Relaxed structures from a DFT study of these cases:
- Mo(CO)6 adsorbed on a full inhibitor layer of 1,3-dimethylimidazol-2-ylidene (bound by IMe → C5H7N2* + ½ H2; 3.4 per nm²) on bare TiN(100)
- the reaction Mo(CO)6 → Mo(CO)5* + CO* at a full inhibitor layer of 1,3-dimethylimidazol-2-ylidene (bound by IMe → C5H7N2* + ½ H2; 3.4 per nm²) on bare TiN(100)
- the reaction [C5H7N2]* + Mo(CO)6 → [C5H7N2]Mo(CO)5* + CO at a full inhibitor layer of 1,3-dimethylimidazol-2-ylidene (bound by IMe → C5H7N2* + ½ H2; 3.4 per nm²) on bare TiN(100)
- Mo(CO)6 adsorbed on a full inhibitor layer of 1,3-dimethylimidazol-2-ylidene (bound by IMe → C5H7N2* + ½ H2; 3.4 per nm²), less one molecule per cell, on bare TiN(100)
- the reaction Mo(CO)6 → Mo(CO)5* + CO* at a full inhibitor layer of 1,3-dimethylimidazol-2-ylidene (bound by IMe → C5H7N2* + ½ H2; 3.4 per nm²), less one molecule per cell, on bare TiN(100)

They can include metastable forms and reference structures, such as a clean host or a free molecule. Learned potentials proposed many of the starting structures, and made any amorphous part.

A slab (C31H35MoN90O6Ti80), relaxed in r2SCAN+rVV10 with the first 80 atoms held:
243
Lattice="13.3585 0 0 0 13.3585 0 0 0 27.5" pbc="T T F"
N 0 0 6
N 6.679 0 6
Ti 4.676 0.668 6
Ti 11.355 0.668 6
N 2.672 1.336 6
N 9.351 1.336 6
Ti 0.668 2.004 6
Ti 7.347 2.004 6
N 5.343 2.672 6
N 12.023 2.672 6
Ti 3.34 3.34 6
Ti 10.019 3.34 6
N 1.336 4.008 6
N 8.015 4.008 6
Ti 6.011 4.676 6
Ti 12.691 4.676 6
N 4.008 5.343 6
N 10.687 5.343 6
Ti 2.004 6.011 6
Ti 8.683 6.011 6
N 0 6.679 6
N 6.679 6.679 6
Ti 4.676 7.347 6
Ti 11.355 7.347 6
N 2.672 8.015 6
N 9.351 8.015 6
Ti 0.668 8.683 6
Ti 7.347 8.683 6
N 5.343 9.351 6
N 12.023 9.351 6
Ti 3.34 10.019 6
Ti 10.019 10.019 6
N 1.336 10.687 6
N 8.015 10.687 6
Ti 6.011 11.355 6
Ti 12.691 11.355 6
N 4.008 12.023 6
N 10.687 12.023 6
Ti 2.004 12.691 6
Ti 8.683 12.691 6
Ti 0 0 8.112
Ti 6.679 0 8.112
N 4.676 0.668 8.112
N 11.355 0.668 8.112
Ti 2.672 1.336 8.112
Ti 9.351 1.336 8.112
N 0.668 2.004 8.112
N 7.347 2.004 8.112
Ti 5.343 2.672 8.112
Ti 12.023 2.672 8.112
N 3.34 3.34 8.112
N 10.019 3.34 8.112
Ti 1.336 4.008 8.112
Ti 8.015 4.008 8.112
N 6.011 4.676 8.112
N 12.691 4.676 8.112
Ti 4.008 5.343 8.112
Ti 10.687 5.343 8.112
N 2.004 6.011 8.112
N 8.683 6.011 8.112
Ti 0 6.679 8.112
Ti 6.679 6.679 8.112
N 4.676 7.347 8.112
N 11.355 7.347 8.112
Ti 2.672 8.015 8.112
Ti 9.351 8.015 8.112
N 0.668 8.683 8.112
N 7.347 8.683 8.112
Ti 5.343 9.351 8.112
Ti 12.023 9.351 8.112
N 3.34 10.019 8.112
N 10.019 10.019 8.112
Ti 1.336 10.687 8.112
Ti 8.015 10.687 8.112
N 6.011 11.355 8.112
N 12.691 11.355 8.112
Ti 4.008 12.023 8.112
Ti 10.687 12.023 8.112
N 2.004 12.691 8.112
N 8.683 12.691 8.112
N 0.007 0.004 10.249
Ti 4.69 0.651 10.242
Ti 11.378 0.653 10.244
N 9.348 1.334 10.238
Ti 7.302 1.988 10.229
N 5.331 2.666 10.249
N 12.022 2.662 10.241
Ti 10.05 3.333 10.224
Ti 3.351 3.354 10.244
N 1.341 3.997 10.244
N 8.011 4 10.243
Ti 12.71 4.642 10.214
N 4.006 5.341 10.238
N 10.684 5.344 10.237
Ti 2.016 5.976 10.226
Ti 8.643 6.024 10.24
N 0.006 6.681 10.23
N 6.675 6.681 10.216
Ti 4.697 7.312 10.249
Ti 11.348 7.345 10.217
N 2.681 8.014 10.24
N 9.352 8.023 10.241
Ti 0.682 8.717 10.223
Ti 7.355 8.691 10.246
N 12.021 9.358 10.233
Ti 3.339 10.054 10.227
Ti 10.011 10.053 10.233
N 1.337 10.69 10.241
N 8.012 10.689 10.237
Ti 6.023 11.386 10.24
Ti 12.701 11.375 10.246
N 4.008 12.027 10.245
N 10.69 12.029 10.241
Ti 8.675 12.677 10.237
N 6.684 0.001 10.25
N 2.669 1.333 10.253
Ti 0.642 2.012 10.255
Ti 5.983 4.677 10.252
N 5.345 9.352 10.253
Ti 1.992 12.665 10.253
Ti 2.667 1.33 12.239
Ti 9.353 1.345 12.217
Ti 8.022 4.001 12.222
Ti 10.68 5.351 12.221
Ti 13.357 6.683 12.204
Ti 2.675 8.009 12.223
Ti 9.359 8.02 12.235
Ti 5.352 9.345 12.244
Ti 12.031 9.345 12.218
N 11.336 0.682 12.345
N 3.317 3.323 12.342
N 6.016 4.648 12.32
N 12.679 4.705 12.302
N 1.992 6.025 12.343
Ti 6.689 6.677 12.337
N 3.358 9.993 12.318
N 12.691 11.333 12.342
N 6.007 11.35 12.326
N 8.699 12.709 12.314
N 4.666 0.663 12.375
N 0.674 2.002 12.364
N 7.354 2.015 12.369
Ti 5.338 2.691 12.449
Ti 12.018 2.69 12.39
N 10.005 3.35 12.365
Ti 1.313 4.005 12.424
Ti 3.994 5.344 12.379
N 8.715 6.003 12.364
N 11.36 7.348 12.391
N 4.66 7.362 12.362
N 0.668 8.665 12.369
N 7.356 8.696 12.365
N 10.033 10.01 12.361
Ti 1.356 10.674 12.391
Ti 8.021 10.685 12.382
Ti 4.002 12.007 12.434
Ti 10.695 12.026 12.423
N 2.008 12.699 12.361
Ti 6.678 13.355 12.44
Ti 13.34 13.353 12.398
C 6.833 6.288 14.441
H 10.116 1.302 14.644
C 12.162 2.986 14.613
C 1.019 4.195 14.621
C 4.068 5.147 14.582
H 12.456 10.071 14.634
C 1.686 10.64 14.609
C 7.934 10.926 14.586
C 3.976 11.703 14.623
C 10.809 12.106 14.629
C 6.933 13.238 14.637
C 13.064 13.235 14.613
C 5.207 2.891 14.66
H 3.55 7.854 14.653
H 8.383 8.227 14.684
H 1.651 1.832 14.773
H 0.973 5.276 14.804
H 2.484 0.261 14.931
H 7.627 0.685 14.913
H 1.944 7.101 14.932
H 10.008 8.947 14.905
H 4.851 11.09 14.861
H 10.713 11.095 15.034
H 9.934 12.642 15.009
H 5.99 0.112 15.14
H 4.678 2.012 15.053
H 6.221 2.846 15.078
H 9.218 2.766 15.158
N 13.175 3.632 15.245
H 1.878 3.838 15.199
H 13.055 8.468 15.167
N 2.816 11.052 15.242
N 7.455 12.009 15.247
H 4.133 12.648 15.155
N 4.558 4.072 15.253
C 2.948 7.25 15.336
C 9.015 8.82 15.349
N 11.99 12.707 15.254
C 1.792 0.956 15.404
C 10 2.053 15.426
C 12.973 9.527 15.426
O 7.028 5.896 15.499
O 5.634 8.885 15.536
N 0.515 0.306 15.618
N 11.274 2.713 15.611
N 3.606 5.977 15.559
N 0.916 10.128 15.611
N 8.391 10.106 15.571
H 9.722 1.537 16.345
H 2.885 7.788 16.281
H 9.108 8.293 16.295
H 12.395 9.633 16.344
H 2.2 1.273 16.362
C 12.915 3.761 16.596
C 4.396 4.23 16.612
C 5.626 8.535 16.642
C 2.746 10.794 16.597
C 7.607 11.858 16.611
C 12.136 12.806 16.625
C 11.713 3.183 16.828
C 3.792 5.431 16.811
C 1.545 10.213 16.833
C 8.203 10.657 16.817
C 13.327 0.052 16.855
H 4.742 3.493 17.315
H 0.252 4.244 17.26
H 3.557 11.038 17.263
H 11.38 12.442 17.3
H 7.266 12.602 17.309
H 11.145 3.058 17.734
H 3.464 5.923 17.713
H 1.095 9.859 17.744
H 8.47 10.143 17.724
H 0.466 0.32 17.771
O 8.618 6.702 18.159
C 7.536 7.091 18.259
Mo 5.652 7.813 18.538
C 3.748 8.369 18.976
O 2.689 8.682 19.318
C 6.314 9.441 19.332
O 6.712 10.431 19.786
C 5.635 6.766 20.296
O 5.634 6.164 21.275

A slab (C31H35MoN90O6Ti80), relaxed in r2SCAN+rVV10 with the first 80 atoms held:
243
Lattice="13.3585 0 0 0 13.3585 0 0 0 27.5" pbc="T T F"
N 0 0 6
N 6.679 0 6
Ti 4.676 0.668 6
Ti 11.355 0.668 6
N 2.672 1.336 6
N 9.351 1.336 6
Ti 0.668 2.004 6
Ti 7.347 2.004 6
N 5.343 2.672 6
N 12.023 2.672 6
Ti 3.34 3.34 6
Ti 10.019 3.34 6
N 1.336 4.008 6
N 8.015 4.008 6
Ti 6.011 4.676 6
Ti 12.691 4.676 6
N 4.008 5.343 6
N 10.687 5.343 6
Ti 2.004 6.011 6
Ti 8.683 6.011 6
N 0 6.679 6
N 6.679 6.679 6
Ti 4.676 7.347 6
Ti 11.355 7.347 6
N 2.672 8.015 6
N 9.351 8.015 6
Ti 0.668 8.683 6
Ti 7.347 8.683 6
N 5.343 9.351 6
N 12.023 9.351 6
Ti 3.34 10.019 6
Ti 10.019 10.019 6
N 1.336 10.687 6
N 8.015 10.687 6
Ti 6.011 11.355 6
Ti 12.691 11.355 6
N 4.008 12.023 6
N 10.687 12.023 6
Ti 2.004 12.691 6
Ti 8.683 12.691 6
Ti 0 0 8.112
Ti 6.679 0 8.112
N 4.676 0.668 8.112
N 11.355 0.668 8.112
Ti 2.672 1.336 8.112
Ti 9.351 1.336 8.112
N 0.668 2.004 8.112
N 7.347 2.004 8.112
Ti 5.343 2.672 8.112
Ti 12.023 2.672 8.112
N 3.34 3.34 8.112
N 10.019 3.34 8.112
Ti 1.336 4.008 8.112
Ti 8.015 4.008 8.112
N 6.011 4.676 8.112
N 12.691 4.676 8.112
Ti 4.008 5.343 8.112
Ti 10.687 5.343 8.112
N 2.004 6.011 8.112
N 8.683 6.011 8.112
Ti 0 6.679 8.112
Ti 6.679 6.679 8.112
N 4.676 7.347 8.112
N 11.355 7.347 8.112
Ti 2.672 8.015 8.112
Ti 9.351 8.015 8.112
N 0.668 8.683 8.112
N 7.347 8.683 8.112
Ti 5.343 9.351 8.112
Ti 12.023 9.351 8.112
N 3.34 10.019 8.112
N 10.019 10.019 8.112
Ti 1.336 10.687 8.112
Ti 8.015 10.687 8.112
N 6.011 11.355 8.112
N 12.691 11.355 8.112
Ti 4.008 12.023 8.112
Ti 10.687 12.023 8.112
N 2.004 12.691 8.112
N 8.683 12.691 8.112
N 6.685 0.004 10.245
Ti 4.69 0.652 10.236
Ti 11.377 0.653 10.247
N 9.351 1.341 10.244
Ti 7.307 1.989 10.227
N 5.334 2.667 10.244
N 12.021 2.665 10.248
Ti 3.354 3.354 10.238
Ti 10.058 3.356 10.24
N 1.336 3.997 10.241
N 8.014 4.002 10.248
Ti 12.693 4.649 10.231
N 4.006 5.339 10.238
Ti 2.013 5.971 10.225
Ti 8.658 6.019 10.243
N 0.003 6.68 10.235
N 6.679 6.681 10.214
Ti 4.692 7.308 10.244
Ti 11.34 7.323 10.225
N 2.678 8.011 10.238
N 9.352 8.024 10.241
Ti 0.678 8.715 10.223
Ti 7.357 8.688 10.243
N 5.345 9.351 10.242
N 12.02 9.353 10.234
Ti 3.335 10.054 10.217
Ti 10.013 10.055 10.231
N 1.335 10.689 10.24
N 8.012 10.688 10.234
Ti 6.024 11.391 10.232
Ti 12.702 11.378 10.242
N 4.007 12.027 10.245
N 10.691 12.03 10.241
Ti 8.676 12.676 10.233
N 0.007 0.006 10.25
N 2.668 1.332 10.253
Ti 0.64 2.015 10.254
Ti 5.986 4.68 10.252
N 10.683 5.345 10.262
Ti 1.989 12.664 10.253
Ti 2.669 1.323 12.237
Ti 9.358 1.341 12.222
Ti 8.023 4.001 12.229
Ti 13.355 6.68 12.212
Ti 2.677 8.004 12.218
Ti 9.356 8.029 12.235
Ti 5.347 9.348 12.217
Ti 12.032 9.344 12.217
N 3.321 3.321 12.332
N 6.016 4.65 12.323
N 12.688 4.704 12.315
N 1.993 6.021 12.349
N 8.695 6.014 12.339
Ti 6.677 6.681 12.33
N 3.36 9.989 12.3
N 12.693 11.33 12.332
N 6.006 11.354 12.31
N 8.702 12.71 12.316
Ti 6.675 0.008 12.427
N 4.664 0.659 12.371
N 11.338 0.679 12.351
N 0.678 1.998 12.358
N 7.354 2.016 12.359
Ti 5.342 2.689 12.441
Ti 12.015 2.705 12.41
N 10.003 3.343 12.376
Ti 1.328 4.001 12.427
Ti 4 5.342 12.385
Ti 10.666 5.369 12.36
N 4.657 7.363 12.365
N 11.363 7.367 12.366
N 0.67 8.663 12.358
N 7.348 8.701 12.356
N 10.027 10.012 12.355
Ti 1.362 10.668 12.388
Ti 8.011 10.695 12.378
Ti 4.008 12.004 12.428
Ti 10.691 12.016 12.427
N 2.011 12.693 12.366
Ti 13.337 13.351 12.404
C 6.794 6.348 14.458
H 8.317 8.326 14.492
C 5.202 2.849 14.642
C 12.263 2.873 14.621
C 1.11 4.083 14.612
C 4.103 5.121 14.588
O 10.56 5.518 14.578
H 12.538 9.918 14.594
C 1.737 10.545 14.6
C 7.848 10.95 14.578
C 4.042 11.574 14.615
C 10.844 11.995 14.626
C 13.101 13.121 14.614
C 6.932 13.291 14.618
H 10.108 1.2 14.659
H 2.195 7.15 14.719
H 4.892 10.894 14.769
H 2.563 0.088 14.858
H 7.663 0.709 14.881
H 1.719 1.663 14.863
H 0.981 5.141 14.877
H 3.786 7.949 14.946
H 4.627 1.985 15.004
H 10.721 10.965 14.977
H 6.002 0.215 15.119
H 6.206 2.749 15.073
H 2.027 3.761 15.116
H 9.997 12.541 15.056
N 0.009 3.359 15.239
N 4.598 4.043 15.245
H 13.121 8.312 15.155
H 9.883 8.897 15.166
N 2.874 10.935 15.234
N 7.392 12.045 15.233
H 4.279 12.459 15.218
N 12.066 12.512 15.247
H 9.468 2.73 15.348
C 8.81 8.797 15.344
C 1.883 0.734 15.41
C 3.065 7.248 15.376
C 13.044 9.376 15.394
C 10.154 1.893 15.501
O 6.952 6.017 15.538
N 0.615 0.062 15.613
N 11.51 2.373 15.64
N 3.673 5.95 15.579
N 0.988 9.975 15.583
N 8.196 10.086 15.567
C 10.584 5.783 15.739
H 8.668 8.162 16.212
H 2.725 7.632 16.334
H 12.461 9.498 16.302
H 2.318 0.975 16.38
H 9.871 1.352 16.403
C 13.318 3.13 16.598
C 4.473 4.201 16.609
C 2.822 10.618 16.578
C 7.461 11.862 16.599
C 12.301 12.425 16.606
C 3.887 5.403 16.823
C 1.631 10.013 16.801
C 7.972 10.624 16.814
C 0.149 12.996 16.835
C 12.146 2.506 16.851
H 3.636 10.85 17.243
H 0.747 3.459 17.252
H 4.83 3.457 17.3
H 11.593 11.96 17.272
H 7.143 12.625 17.288
C 12.714 6.123 17.609
O 0.511 6.221 17.57
Mo 10.679 6.163 17.615
H 3.606 5.91 17.73
C 10.831 8.163 17.745
H 1.181 9.619 17.697
H 8.197 10.086 17.719
H 0.702 13.147 17.746
H 11.711 2.152 17.766
O 10.834 9.319 17.897
C 8.71 6.482 18.035
O 7.623 6.736 18.33
C 10.297 4.335 18.431
O 9.962 3.353 18.946

A slab (C25H35N90Ti80), relaxed in r2SCAN+rVV10 with the first 80 atoms held:
230
Lattice="13.3585 0 0 0 13.3585 0 0 0 25" pbc="T T F"
N 0 0 6
N 6.679 0 6
Ti 4.676 0.668 6
Ti 11.355 0.668 6
N 2.672 1.336 6
N 9.351 1.336 6
Ti 0.668 2.004 6
Ti 7.347 2.004 6
N 5.343 2.672 6
N 12.023 2.672 6
Ti 3.34 3.34 6
Ti 10.019 3.34 6
N 1.336 4.008 6
N 8.015 4.008 6
Ti 6.011 4.676 6
Ti 12.691 4.676 6
N 4.008 5.343 6
N 10.687 5.343 6
Ti 2.004 6.011 6
Ti 8.683 6.011 6
N 0 6.679 6
N 6.679 6.679 6
Ti 4.676 7.347 6
Ti 11.355 7.347 6
N 2.672 8.015 6
N 9.351 8.015 6
Ti 0.668 8.683 6
Ti 7.347 8.683 6
N 5.343 9.351 6
N 12.023 9.351 6
Ti 3.34 10.019 6
Ti 10.019 10.019 6
N 1.336 10.687 6
N 8.015 10.687 6
Ti 6.011 11.355 6
Ti 12.691 11.355 6
N 4.008 12.023 6
N 10.687 12.023 6
Ti 2.004 12.691 6
Ti 8.683 12.691 6
Ti 0 0 8.112
Ti 6.679 0 8.112
N 4.676 0.668 8.112
N 11.355 0.668 8.112
Ti 2.672 1.336 8.112
Ti 9.351 1.336 8.112
N 0.668 2.004 8.112
N 7.347 2.004 8.112
Ti 5.343 2.672 8.112
Ti 12.023 2.672 8.112
N 3.34 3.34 8.112
N 10.019 3.34 8.112
Ti 1.336 4.008 8.112
Ti 8.015 4.008 8.112
N 6.011 4.676 8.112
N 12.691 4.676 8.112
Ti 4.008 5.343 8.112
Ti 10.687 5.343 8.112
N 2.004 6.011 8.112
N 8.683 6.011 8.112
Ti 0 6.679 8.112
Ti 6.679 6.679 8.112
N 4.676 7.347 8.112
N 11.355 7.347 8.112
Ti 2.672 8.015 8.112
Ti 9.351 8.015 8.112
N 0.668 8.683 8.112
N 7.347 8.683 8.112
Ti 5.343 9.351 8.112
Ti 12.023 9.351 8.112
N 3.34 10.019 8.112
N 10.019 10.019 8.112
Ti 1.336 10.687 8.112
Ti 8.015 10.687 8.112
N 6.011 11.355 8.112
N 12.691 11.355 8.112
Ti 4.008 12.023 8.112
Ti 10.687 12.023 8.112
N 2.004 12.691 8.112
N 8.683 12.691 8.112
Ti 4.691 0.659 10.245
Ti 11.379 0.653 10.25
N 9.349 1.332 10.239
Ti 7.309 1.987 10.231
N 12.023 2.662 10.243
Ti 10.051 3.331 10.226
Ti 3.349 3.357 10.247
N 1.338 3.997 10.245
N 8.013 3.999 10.239
Ti 12.704 4.645 10.22
Ti 5.975 4.652 10.226
N 4.005 5.339 10.231
N 10.689 5.342 10.238
Ti 2.018 5.973 10.229
Ti 8.674 6.013 10.215
N 0.006 6.68 10.233
N 6.677 6.68 10.237
Ti 4.667 7.319 10.226
Ti 11.348 7.346 10.217
N 2.676 8.014 10.234
N 9.353 8.023 10.232
Ti 0.686 8.714 10.229
Ti 7.365 8.714 10.225
N 5.344 9.354 10.236
N 12.024 9.356 10.233
Ti 3.336 10.057 10.222
Ti 10.013 10.051 10.236
N 1.335 10.69 10.242
N 8.012 10.693 10.236
Ti 6.019 11.392 10.239
Ti 12.699 11.374 10.248
N 4.007 12.031 10.246
N 10.689 12.028 10.244
Ti 8.675 12.669 10.243
N 0.006 0.003 10.25
N 6.684 0.003 10.251
N 2.668 1.333 10.254
Ti 0.643 2.011 10.258
N 5.332 2.664 10.252
Ti 1.989 12.665 10.257
Ti 2.667 1.33 12.238
Ti 9.353 1.345 12.217
Ti 8.017 4.013 12.217
Ti 10.677 5.353 12.223
Ti -0.001 6.682 12.207
Ti 6.684 6.68 12.216
Ti 2.677 8.007 12.216
Ti 9.352 8.013 12.221
Ti 5.35 9.345 12.209
Ti 12.027 9.341 12.218
N 3.321 3.327 12.345
N 6.034 4.681 12.333
N 12.68 4.706 12.312
N 3.361 9.989 12.317
N 6.004 11.348 12.323
N 12.688 11.329 12.346
N 8.698 12.705 12.321
N 4.666 0.666 12.381
N 11.334 0.68 12.352
N 0.677 2.001 12.369
N 7.357 2.019 12.371
Ti 5.343 2.689 12.435
Ti 12.025 2.695 12.387
N 10.005 3.352 12.37
Ti 1.323 4.01 12.418
Ti 4.012 5.35 12.367
N 1.996 6.028 12.354
N 8.68 6.014 12.396
N 11.357 7.346 12.397
N 4.685 7.358 12.368
N 0.668 8.664 12.374
N 7.346 8.672 12.372
N 10.029 10.002 12.372
Ti 1.357 10.672 12.383
Ti 8.016 10.682 12.373
Ti 4.003 12.007 12.424
Ti 10.689 12.019 12.418
N 2.01 12.698 12.368
Ti 13.334 13.349 12.396
Ti 6.677 13.356 12.428
H 10.185 1.27 14.635
C 12.205 2.985 14.619
C 1.061 4.199 14.631
C 4.166 5.178 14.584
H 12.449 10.073 14.641
C 1.687 10.622 14.617
C 7.839 10.883 14.597
C 3.992 11.656 14.633
C 10.784 12.079 14.64
C 6.943 13.241 14.637
C 13.046 13.202 14.621
C 5.204 2.874 14.656
H 2.268 7.23 14.75
H 8.098 8.096 14.74
H 1.648 1.811 14.83
H 1.015 5.28 14.823
H 3.875 8.008 14.821
H 4.84 10.984 14.829
H 2.457 0.219 14.878
H 7.712 0.625 14.89
H 9.726 8.799 14.933
H 4.569 2.05 15.011
H 10.676 11.064 15.04
H 9.913 12.624 15.02
H 6.194 2.714 15.103
H 13.059 8.46 15.125
H 6.033 0.197 15.157
H 9.278 2.723 15.152
H 1.928 3.837 15.198
H 4.207 12.568 15.203
N 13.223 3.619 15.257
N 4.667 4.109 15.254
C 3.182 7.343 15.342
N 2.812 11.037 15.256
N 7.364 11.974 15.251
N 11.975 12.668 15.266
C 1.79 0.899 15.41
C 10.062 2.012 15.424
C 8.736 8.697 15.389
C 12.969 9.51 15.418
N 0.508 0.257 15.626
N 11.331 2.678 15.62
N 3.787 6.045 15.566
N 8.145 10.004 15.595
N 0.911 10.112 15.617
H 9.782 1.488 16.338
H 2.922 7.79 16.3
H 12.392 9.588 16.339
H 2.229 1.154 16.374
H 8.839 8.198 16.351
C 12.981 3.703 16.613
C 4.589 4.306 16.617
C 2.73 10.792 16.612
C 7.373 11.773 16.615
C 12.135 12.749 16.636
C 11.784 3.112 16.845
C 4.034 5.527 16.819
C 1.53 10.207 16.844
C 7.867 10.53 16.837
C 13.33 13.347 16.864
H 4.938 3.564 17.314
H 0.329 4.164 17.282
H 3.531 11.061 17.28
H 11.382 12.382 17.312
H 7.026 12.529 17.297
H 3.804 6.067 17.722
H 8.032 9.979 17.748
H 0.479 0.246 17.778
H 11.235 2.942 17.755
H 1.059 9.878 17.755

A slab (C31H35MoN90O6Ti80, net moment 0.9 μB), relaxed in r2SCAN+rVV10 with the first 80 atoms held:
243
Lattice="13.3585 0 0 0 13.3585 0 0 0 27.5" pbc="T T F"
N 0 0 6
N 6.679 0 6
Ti 4.676 0.668 6
Ti 11.355 0.668 6
N 2.672 1.336 6
N 9.351 1.336 6
Ti 0.668 2.004 6
Ti 7.347 2.004 6
N 5.343 2.672 6
N 12.023 2.672 6
Ti 3.34 3.34 6
Ti 10.019 3.34 6
N 1.336 4.008 6
N 8.015 4.008 6
Ti 6.011 4.676 6
Ti 12.691 4.676 6
N 4.008 5.343 6
N 10.687 5.343 6
Ti 2.004 6.011 6
Ti 8.683 6.011 6
N 0 6.679 6
N 6.679 6.679 6
Ti 4.676 7.347 6
Ti 11.355 7.347 6
N 2.672 8.015 6
N 9.351 8.015 6
Ti 0.668 8.683 6
Ti 7.347 8.683 6
N 5.343 9.351 6
N 12.023 9.351 6
Ti 3.34 10.019 6
Ti 10.019 10.019 6
N 1.336 10.687 6
N 8.015 10.687 6
Ti 6.011 11.355 6
Ti 12.691 11.355 6
N 4.008 12.023 6
N 10.687 12.023 6
Ti 2.004 12.691 6
Ti 8.683 12.691 6
Ti 0 0 8.112
Ti 6.679 0 8.112
N 4.676 0.668 8.112
N 11.355 0.668 8.112
Ti 2.672 1.336 8.112
Ti 9.351 1.336 8.112
N 0.668 2.004 8.112
N 7.347 2.004 8.112
Ti 5.343 2.672 8.112
Ti 12.023 2.672 8.112
N 3.34 3.34 8.112
N 10.019 3.34 8.112
Ti 1.336 4.008 8.112
Ti 8.015 4.008 8.112
N 6.011 4.676 8.112
N 12.691 4.676 8.112
Ti 4.008 5.343 8.112
Ti 10.687 5.343 8.112
N 2.004 6.011 8.112
N 8.683 6.011 8.112
Ti 0 6.679 8.112
Ti 6.679 6.679 8.112
N 4.676 7.347 8.112
N 11.355 7.347 8.112
Ti 2.672 8.015 8.112
Ti 9.351 8.015 8.112
N 0.668 8.683 8.112
N 7.347 8.683 8.112
Ti 5.343 9.351 8.112
Ti 12.023 9.351 8.112
N 3.34 10.019 8.112
N 10.019 10.019 8.112
Ti 1.336 10.687 8.112
Ti 8.015 10.687 8.112
N 6.011 11.355 8.112
N 12.691 11.355 8.112
Ti 4.008 12.023 8.112
Ti 10.687 12.023 8.112
N 2.004 12.691 8.112
N 8.683 12.691 8.112
N 6.685 0.004 10.245
Ti 4.69 0.652 10.236
Ti 11.377 0.653 10.248
N 9.351 1.341 10.244
Ti 7.307 1.989 10.227
N 5.334 2.667 10.244
N 12.021 2.665 10.248
Ti 3.354 3.354 10.238
Ti 10.058 3.355 10.241
N 1.336 3.997 10.241
N 8.014 4.002 10.248
Ti 12.694 4.649 10.231
N 4.006 5.339 10.238
Ti 2.013 5.971 10.225
Ti 8.657 6.02 10.244
N 0.003 6.68 10.235
N 6.679 6.681 10.214
Ti 4.692 7.308 10.244
Ti 11.34 7.324 10.226
N 2.678 8.011 10.238
N 9.352 8.024 10.24
Ti 0.678 8.715 10.223
Ti 7.356 8.688 10.243
N 5.345 9.351 10.242
N 12.02 9.353 10.234
Ti 3.335 10.054 10.217
Ti 10.013 10.055 10.231
N 1.335 10.689 10.24
N 8.012 10.688 10.234
Ti 6.024 11.391 10.232
Ti 12.702 11.378 10.242
N 4.007 12.027 10.245
N 10.691 12.03 10.241
Ti 8.676 12.676 10.233
N 0.007 0.006 10.25
N 2.668 1.332 10.253
Ti 0.64 2.015 10.254
Ti 5.987 4.68 10.252
N 10.683 5.345 10.26
Ti 1.989 12.664 10.253
Ti 2.669 1.323 12.236
Ti 9.358 1.341 12.222
Ti 8.023 4 12.229
Ti 13.356 6.68 12.211
Ti 2.677 8.004 12.218
Ti 9.356 8.029 12.234
Ti 5.347 9.348 12.217
Ti 12.032 9.344 12.217
N 3.321 3.321 12.332
N 6.016 4.649 12.323
N 12.687 4.704 12.316
Ti 10.666 5.369 12.347
N 1.993 6.021 12.349
N 8.697 6.014 12.341
Ti 6.678 6.681 12.331
N 3.36 9.989 12.3
N 12.693 11.33 12.333
N 6.006 11.354 12.311
N 8.702 12.71 12.316
Ti 6.675 0.007 12.426
N 4.664 0.659 12.371
N 11.338 0.68 12.352
N 0.678 1.998 12.359
N 7.354 2.016 12.36
Ti 5.341 2.689 12.44
Ti 12.015 2.706 12.408
N 10.003 3.344 12.378
Ti 1.327 4.001 12.425
Ti 4 5.342 12.384
N 4.657 7.363 12.365
N 11.363 7.366 12.369
N 0.67 8.663 12.359
N 7.349 8.702 12.356
N 10.027 10.011 12.356
Ti 1.362 10.669 12.387
Ti 8.011 10.695 12.377
Ti 4.008 12.004 12.427
Ti 10.691 12.017 12.426
N 2.011 12.693 12.366
Ti 13.337 13.352 12.403
C 6.796 6.345 14.454
H 8.315 8.327 14.494
C 5.201 2.848 14.642
C 12.263 2.877 14.622
C 1.112 4.085 14.613
C 4.105 5.121 14.588
O 10.549 5.537 14.616
H 12.536 9.921 14.597
C 1.737 10.546 14.601
C 7.848 10.95 14.579
C 4.041 11.576 14.616
C 10.843 11.995 14.627
C 13.1 13.122 14.614
C 6.933 13.292 14.618
H 10.118 1.193 14.658
H 2.201 7.154 14.718
H 4.891 10.895 14.769
H 2.563 0.089 14.858
H 7.665 0.709 14.88
H 1.718 1.663 14.86
H 0.984 5.144 14.876
H 3.794 7.949 14.942
H 4.626 1.984 15.004
H 10.723 10.964 14.976
H 6.003 0.216 15.12
H 6.206 2.748 15.073
H 2.027 3.762 15.118
H 9.996 12.537 15.059
N 0.008 3.363 15.24
N 4.598 4.042 15.245
H 13.12 8.315 15.153
H 9.881 8.892 15.171
N 2.873 10.937 15.235
N 7.393 12.046 15.234
H 4.279 12.46 15.219
N 12.065 12.514 15.248
H 9.466 2.719 15.343
C 8.806 8.796 15.347
C 1.882 0.736 15.409
C 3.072 7.25 15.375
C 13.043 9.378 15.396
C 10.158 1.888 15.5
O 6.956 6.012 15.534
N 0.614 0.064 15.613
N 11.51 2.376 15.641
N 3.677 5.952 15.579
N 0.988 9.976 15.585
N 8.196 10.086 15.569
C 10.566 5.796 15.773
H 8.659 8.162 16.215
H 2.735 7.638 16.333
H 12.461 9.499 16.305
H 2.317 0.979 16.378
H 9.875 1.346 16.402
C 13.318 3.134 16.599
C 4.475 4.201 16.61
C 2.822 10.62 16.579
C 7.461 11.863 16.6
C 12.3 12.428 16.607
C 3.891 5.405 16.823
C 1.63 10.015 16.803
C 7.971 10.625 16.816
C 0.148 12.999 16.836
C 12.147 2.508 16.852
H 3.636 10.852 17.244
H 0.75 3.459 17.253
H 4.831 3.457 17.3
H 11.592 11.966 17.274
H 7.141 12.626 17.288
C 12.697 6.122 17.618
O 0.492 6.214 17.565
H 3.612 5.913 17.73
Mo 10.662 6.169 17.661
H 1.181 9.623 17.7
H 8.193 10.088 17.722
H 0.702 13.151 17.746
H 11.715 2.149 17.767
C 10.82 8.17 17.774
O 10.833 9.324 17.927
C 8.687 6.49 18.053
O 7.596 6.738 18.333
C 10.272 4.319 18.424
O 9.936 3.335 18.929
